{"compound": "clean Rh(111) surface", "system": "C atom (in C3NiO3; bonded to O and Ni) of the adsorbed product of the step Ni(CO)4 → Ni(CO)3* + CO*, adsorbed at an areal density of 1.01/nm²", "method": "RPBE ΔSCF on r2SCAN+rVV10 geometries", "remark": "its lab check passed, but had no case like this; the product may have lower forms", "C 1s binding energy (referenced to the Fermi level, calibrated to one measured line) [eV]": 285.72}
{"compound": "α-cristobalite SiO2 (101) with a trimethylsiloxy grafting density of 2.4 nm⁻² and a surface OH density of 2.4 nm⁻²", "system": "C atom (in a molecule with no bond to the surface; bonded to H, C and N; 0.2 Å above the adsorbate-free surface's top heavy atom) of intact adsorbed imidazole, adsorbed at an areal density of 0.61/nm²", "method": "r2SCAN ΔSCF on r2SCAN+rVV10 geometries", "remark": "its lab check passed, but had no case like this; one of several forms of this termination", "C 1s binding energy (referenced to the vacuum level of the adsorbate-free surface, calibrated to one measured line) [eV]": 290.40}
{"compound": "hydroxylated monoclinic ZrO2(-111), with 4.5 bridging OH per nm²", "system": "C atom (bonded to 3 H and N; C-N 1.47 Å; one of 3 alike) of intact adsorbed Zr(NEtMe)4, coverage 0.75 per nm²", "method": "HSE06 ΔSCF on r2SCAN+rVV10 geometries", "remark": "its lab check passed, but had no case like this; a bond of the surface opens", "C 1s binding energy (referenced to the vacuum level of the adsorbate-free surface, calibrated to one measured line) [eV]": 289.66}
{"compound": "bare, unpassivated (001) surface of the C54 polymorph of TiSi2", "system": "C atom (bonded to 3 H and O) of intact adsorbed SiMe3(OMe), adsorbed at an areal density of 0.64/nm²", "method": "PBEsol ΔSCF on r2SCAN+rVV10 geometries", "remark": "its lab check passed, but had no case like this; the thin slab distorts; the surface is metastable, as it has a lower form; at best metastable, as a reacted form is lower; a bond of the surface opens", "C 1s binding energy (referenced to the Fermi level, calibrated to one measured line) [eV]": 286.91}
{"compound": "hydroxyl-terminated α-Al2O3(0001) at a bridging OH coverage of 15.3 nm⁻²", "system": "C atom (in C8H17Cu2N2; bonded to 3 H and C; C-C 1.51 Å) of the adsorbed product of the step O-H* + [Cu(iPr-amd)]2 → O-Cu2(iPr-amd)* + HiPr-amd (iPr-amd = N,N'-diisopropylacetamidinato), adsorbed at an areal density of 0.73/nm²", "method": "r2SCAN ΔSCF on r2SCAN+rVV10 geometries", "remark": "its lab check passed, but had no case like this; the product may have lower forms", "C 1s binding energy (referenced to the vacuum level of the adsorbate-free surface, calibrated to one measured line) [eV]": 289.83}
{"compound": "HfO2 (amorphous, bare surface)", "system": "C atom (bonded to 2 H, O and C) of intact adsorbed EtOH, adsorbed at an areal density of 0.84/nm²", "method": "HSE06 ΔSCF on r2SCAN+rVV10 geometries", "remark": "its lab check passed, but had no case like this; one small patch, and a learned potential made the glass; at best metastable, as a reacted form is lower", "C 1s binding energy (referenced to the vacuum level of the adsorbate-free surface, calibrated to one measured line) [eV]": 292.01}
{"compound": "clean W(110) surface", "system": "C atom (in C12H30MoN4; bonded to 3 H and C; one of 6 alike) of reacted Mo(NtBu)2(NMe2)2 (split into C10H24MoN3 (on W) and C2H6N (on W)), adsorbed at an areal density of 0.67/nm²", "method": "r2SCAN ΔSCF on r2SCAN+rVV10 geometries", "remark": "its lab check passed, but had no case like this; other products may be lower", "C 1s binding energy (referenced to the Fermi level, calibrated to one measured line) [eV]": 284.32}
{"compound": "clean Ru(0001) surface", "system": "C atom (bonded to 2 H, N and C) of intact adsorbed (3-aminopropyl)triethoxysilane, adsorbed at an areal density of 0.63/nm²", "method": "r2SCAN ΔSCF on r2SCAN+rVV10 geometries", "remark": "its lab check passed, but had no case like this", "C 1s binding energy (referenced to the Fermi level, calibrated to one measured line) [eV]": 286.26}
{"compound": "bare NiSi(010), in the setting Pnma, whose b is the shortest axis", "system": "C atom (bonded to O and Cr, and to Si and Ni of the surface) of intact adsorbed Cr(CO)6, coverage 0.89 per nm²", "method": "PBEsol ΔSCF on r2SCAN+rVV10 geometries", "remark": "its lab check passed, but had no case like this; the thin slab distorts; the surface is metastable, as it has a lower form; at best metastable, as a reacted form is lower", "C 1s binding energy (referenced to the Fermi level, calibrated to one measured line) [eV]": 284.64}
{"compound": "Si(100)-(2×1) with the dangling bond of every dimer atom saturated by one F", "system": "C atom (bonded to 3 H and Al; one of 2 alike) of intact adsorbed AlMe2(OiPr), adsorbed at an areal density of 0.85/nm²", "method": "HSE06 ΔSCF on r2SCAN+rVV10 geometries", "remark": "its lab check passed, but had no case like this; at best metastable, as a reacted form is lower", "C 1s binding energy (referenced to the vacuum level of the adsorbate-free surface, calibrated to one measured line) [eV]": 289.73}
{"compound": "In0.5Ga0.5As(110) (clean surface)", "system": "C atom (bonded to 3 H and C) of intact adsorbed acetic acid, adsorbed at an areal density of 0.69/nm²", "method": "r2SCAN ΔSCF on r2SCAN+rVV10 geometries", "remark": "its lab check passed, but had no case like this; the alloy is an ordered stand-in", "C 1s binding energy (referenced to the vacuum level of the adsorbate-free surface, calibrated to one measured line) [eV]": 290.75}
{"compound": "hydroxyl-covered wurtzite-type ZnO(0001) bearing 5.6 bridge-bonded OH groups per square nanometer", "system": "C atom (in C9H17N2Zr; bonded to 3 H and N; one of 4 alike) of the adsorbed product of the step O-H* + ZrCp(NMe2)3 → O-Zr(C5H5)(NMe2)2* + HNMe2, adsorbed at an areal density of 0.92/nm²", "method": "PBEsol ΔSCF on r2SCAN+rVV10 geometries", "remark": "its lab check passed, but had no case like this; the slab has an unscreened polarization field; the slab's own field lowers the top's lines by roughly 0.2 eV against the substrate's; the product may have lower forms", "C 1s binding energy (referenced to the vacuum level of the adsorbate-free surface, calibrated to one measured line) [eV]": 288.20}
{"compound": "bare Pt(111)", "system": "C atom (in C2H6N; bonded to 3 H and N; one of 2 alike) of the adsorbed product of the step SiMe3* → SiMe2* + Me* (earlier: SiMe3(NMe2) dissociates at its bond to NMe2), coverage 0.94 per nm²", "method": "RPBE ΔSCF on r2SCAN+rVV10 geometries", "remark": "its lab check passed, but had no case like this; the program warned about the relaxation's electronic state; the product may have lower forms", "C 1s binding energy (referenced to the Fermi level, calibrated to one measured line) [eV]": 284.85}
{"compound": "TiN(100) (clean surface)", "system": "C atom (in CH3; bonded to 3 H, and to Ti of the surface; one of 2 alike) of the adsorbed product of the step AlMe2* → AlMe* + Me* (earlier: AlMe3 monomer dissociates at its bond to Me), adsorbed at an areal density of 0.86/nm²", "method": "RPBE ΔSCF on r2SCAN+rVV10 geometries", "remark": "its lab check passed, but had no case like this; the program warned about the relaxation's electronic state; the product may have lower forms", "C 1s binding energy (referenced to the Fermi level, calibrated to one measured line) [eV]": 282.87}
{"compound": "a-Si3N4 with 4.3 NH2/nm² and 4.3 NH/nm²", "system": "C atom (in a molecule with no bond to the surface; bonded to 3 H and C; one of 2 alike) of intact adsorbed iPrOH, adsorbed at an areal density of 0.86/nm²", "method": "HSE06 ΔSCF on r2SCAN+rVV10 geometries", "remark": "its lab check passed, but had no case like this; one small patch, and a learned potential made the glass; the surface is metastable, as it has a lower form", "C 1s binding energy (referenced to the vacuum level of the adsorbate-free surface, calibrated to one measured line) [eV]": 289.20}
{"compound": "clean Al(111) surface", "system": "C atom (in C4H10Ga; bonded to 3 H and C; one of 2 alike) of reacted GaEt3 (split into C4H10Ga (on Al) and C2H5 (on Al)), adsorbed at an areal density of 0.91/nm²", "method": "r2SCAN ΔSCF on r2SCAN+rVV10 geometries", "remark": "its lab check passed, but had no case like this; other products may be lower", "C 1s binding energy (referenced to the Fermi level, calibrated to one measured line) [eV]": 284.70}
{"compound": "β-Ga2O3 (010) surface without adsorbates", "system": "C atom (in C4H10AlO; bonded to 3 H and C; 3.2 Å above the adsorbate-free surface's top heavy atom) of reacted AlMe2(OiPr) (split into C4H10AlO (on Ga and O) and CH3 (on Ga)), adsorbed at an areal density of 0.73/nm²", "method": "PBEsol ΔSCF on r2SCAN+rVV10 geometries", "remark": "its lab check passed, but had no case like this; the surface is metastable, as it has a lower form; other products may be lower", "C 1s binding energy (referenced to the vacuum level of the adsorbate-free surface, calibrated to one measured line) [eV]": 289.96}
{"compound": "hydroxylated (001) surface of anatase TiO2 with 4.7 terminal OH groups per nm²", "system": "C atom (bonded to 2 H and 2 C) of intact adsorbed Si(nPr)(OMe)3, adsorbed at an areal density of 0.78/nm²", "method": "PBEsol ΔSCF on r2SCAN+rVV10 geometries", "remark": "its lab check passed, but had no case like this; the real surface's full reconstruction is left out", "C 1s binding energy (referenced to the vacuum level of the adsorbate-free surface, calibrated to one measured line) [eV]": 290.00}
{"compound": "AlN(10-10), with one NH2 on each top Al and one H on each top N", "system": "C atom (bonded to 3 H and Ga; C-Ga 1.98 Å) of intact adsorbed GaMe3, coverage 1.08 per nm²", "method": "PBEsol ΔSCF on r2SCAN+rVV10 geometries", "remark": "its lab check passed, but had no case like this", "C 1s binding energy (referenced to the vacuum level of the adsorbate-free surface, calibrated to one measured line) [eV]": 287.44}
{"compound": "distorted cubic TaN(100) without adsorbates", "system": "C atom (bonded to 3 H and S) of intact adsorbed MeSH, adsorbed at an areal density of 0.65/nm²", "method": "r2SCAN ΔSCF on r2SCAN+rVV10 geometries", "remark": "its lab check passed, but had no case like this; the thin slab distorts; the surface is metastable, as it has a lower form; the slab is probably too thin, so it may be 0.4 eV off", "C 1s binding energy (referenced to the Fermi level, calibrated to one measured line) [eV]": 286.21}
{"compound": "bare hexagonal La2O3(0001) surface", "system": "C atom (bonded to 3 H and Si; one of 3 alike) of intact adsorbed SiMe3(NMe2), adsorbed at an areal density of 0.83/nm²", "method": "HSE06 ΔSCF on r2SCAN+rVV10 geometries", "remark": "its lab check passed, but had no case like this; a little less sure, as it converged slowly", "C 1s binding energy (referenced to the vacuum level of the adsorbate-free surface, calibrated to one measured line) [eV]": 289.02}
{"compound": "p(2×2) asymmetric-dimer phase of clean Si0.5Ge0.5(100)", "system": "C atom (in C9H17HfN2; bonded to 3 H and N; one of 4 alike) of reacted HfCp(NMe2)3 (split into C9H17HfN2 (on Ge) and C2H6N (on Si)), adsorbed at an areal density of 0.82/nm²", "method": "HSE06 ΔSCF on r2SCAN+rVV10 geometries", "remark": "its lab check passed, but had no case like this; one random arrangement of the alloy; other products may be lower", "C 1s binding energy (referenced to the vacuum level of the adsorbate-free surface, calibrated to one measured line) [eV]": 291.08}
{"compound": "InAs(110) (clean surface)", "system": "C atom (in CH3; bonded to 3 H, and to In of the surface) of the adsorbed product of the step InMe3 → InMe2* + Me*, adsorbed at an areal density of 0.64/nm²", "method": "HSE06 ΔSCF on r2SCAN+rVV10 geometries", "remark": "its lab check passed, but had no case like this; the product may have lower forms", "C 1s binding energy (referenced to the vacuum level of the adsorbate-free surface, calibrated to one measured line) [eV]": 287.76}
{"compound": "a-InGaZnO4 (6.9 OH/nm²)", "system": "C atom (bonded to 3 H and C; one of 4 alike) of intact adsorbed Hf(NEtMe)4, adsorbed at an areal density of 0.43/nm²", "method": "HSE06 ΔSCF on r2SCAN+rVV10 geometries", "remark": "its lab check passed, but had no case like this; one small patch, and a learned potential made the glass; the surface is metastable, as it has a lower form; at best metastable, as a reacted form is lower", "C 1s binding energy (referenced to the vacuum level of the adsorbate-free surface, calibrated to one measured line) [eV]": 289.84}